crystal	space group	case	theory	remark	energy relative to the Pm order with 67% unlike pairs [meV/atom]
Ag8Al3Ga3	Pm, monoclinic	Pm configuration, 29% heteroatomic pairs	HSE12s	doubtful: it includes the strain energy of another functional's geometry	-2.915